{"compound": "β-quartz SiO2", "system": "+3% (10-10) biaxial strain", "method": "GLLB-SC", "electron effective mass m* [m_0]": 0.56, "expt.": "SiO2 (amorphous): electron mass = 0.5 m_e (film, tunnelling effective mass, thermally grown thin oxide, Fowler-Nordheim tunnelling)"}
{"compound": "CdZn2S2Se", "space_group": "P3m1", "method": "PBE", "electron effective mass m* [m_0]": 0.11}
{"compound": "Cd5MgS6", "space_group": "Cm", "method": "PBE", "electron effective mass m* [m_0]": 0.15}
{"compound": "SbBN2", "space_group": "P-3m1", "system": "+3% uniaxial strain along [0001]", "method": "rev-vdW-DF2", "electron effective mass m* [m_0]": 0.54}
{"compound": "As2 S3", "space_group": "P-1", "system": "[100] axis strained uniaxially by -1.5%", "method": "PBE+D3(BJ)", "electron effective mass m* [m_0]": 0.67}
{"compound": "Al1 Ga1 O8 Sc2 Si1", "space_group": "Cm", "method": "PBEsol", "electron effective mass m* [m_0]": 0.91}
{"compound": "K1 La1 O6 Zr2", "space_group": "P4/mmm", "method": "optB88-vdW", "electron effective mass m* [m_0]": 0.60}
{"compound": "KCrAs2S7", "space_group": "C2", "system": "+1.6% biaxial strain in the (001) plane", "method": "PBEsol", "electron effective mass m* [m_0]": 0.36}
{"compound": "Pb2ZrSnO6", "space_group": "Pmm2", "system": "+1.5% uniaxial strain along [100]", "method": "r2SCAN", "electron effective mass m* [m_0]": 0.35}
{"compound": "Cd4 Hg1 Mg3 S8", "space_group": "Pm", "method": "LDA", "electron effective mass m* [m_0]": 0.16}
{"compound": "Hf1 O6 Sr2 Ti1", "space_group": "Amm2", "system": "+0.75% (001) biaxial strain", "method": "PBE", "electron effective mass m* [m_0]": 1.99}
{"compound": "Li2 Nb1 O6 Sb1", "space_group": "R3", "method": "LDA", "remark": "doubtful", "electron effective mass m* [m_0]": 0.83}
{"compound": "Al2TaPO8", "space_group": "P2", "method": "r2SCAN", "remark": "doubtful", "electron effective mass m* [m_0]": 2.17}
{"compound": "LiBaGaP2", "space_group": "I-4m2", "system": "-2% uniaxial strain along [001]", "method": "PBE+D3", "electron effective mass m* [m_0]": 0.32}
{"compound": "Au1 C2 N2 Na1", "space_group": "R-3", "system": "pressurized to 5 GPa", "method": "r2SCAN", "electron effective mass m* [m_0]": 0.12}
{"compound": "Ba1 Bi1 I8 La1", "space_group": "C2", "method": "LDA", "electron effective mass m* [m_0]": 0.49}
{"compound": "cubic Cs3Sb", "system": "[110] axis strained uniaxially by +2.4%", "method": "PBE", "electron effective mass m* [m_0]": 0.18}
{"compound": "β-Cu2HgI4", "space_group": "I-42m", "system": "-2.4% (100) biaxial strain", "method": "LDA", "electron effective mass m* [m_0]": 0.16}
{"compound": "La1 N3 O6", "space_group": "R3m", "system": "-3.6% (0001) biaxial strain", "method": "PBEsol", "remark": "doubtful", "electron effective mass m* [m_0]": 6.50}
{"compound": "In1 Nb1 O4", "space_group": "C2/m", "method": "LDA", "remark": "doubtful", "electron effective mass m* [m_0]": 3.16}
{"compound": "I1 K1 Mg1 Ni1 O6", "space_group": "P312", "system": "+1.2% (0001) biaxial strain", "method": "PBEsol", "electron effective mass m* [m_0]": 0.74}
{"compound": "Mo1 Se8 W3", "space_group": "Imm2", "system": "+1% (001) biaxial strain, out-of-plane dimension fixed", "method": "PBE+D3(BJ)", "remark": "doubtful", "electron effective mass m* [m_0]": 0.51}
{"compound": "BaTeO4", "space_group": "F-43m", "method": "PBEsol", "electron effective mass m* [m_0]": 0.35}
{"compound": "B1 N1", "space_group": "P63/mmc", "system": "+2.4% (0001) biaxial strain", "method": "rVV10", "electron effective mass m* [m_0]": 0.56}